DFT results

Crystal & Symmetry & System & Theory & Result \\
\hline
Li4Pt3Bi3 & Imm2 & wavelength: 633, thickness: 10 & r2SCAN & minimum plasma energy over polarizations 4.34 eV; ratio of the second-largest to the largest principal plasma energy 0.96; reflectance R at λ = 633 nm 73 %; Q_LSP (−ε′/ε″) at 633 nm 1.62; CIE L* 79; a* (+ red, − green) 8 \\
ZnAlSbSe & Pmn21 & - & r²SCAN+rVV10, averaged at 300 K & average hole effective mass 0.32 m0 \\